Simulation summary

BaHBr2 in P2/m | optPBE-vdW | shear modulus (Hill average): 9.15 GPa | Young's modulus (Hill average): 24.57 GPa | Poisson's ratio (Hill average): 0.342 | longitudinal speed of sound in a polycrystal: 3.018 km/s | transverse speed of sound in a polycrystal: 1.479 km/s | elastic Debye temperature: 159.9 K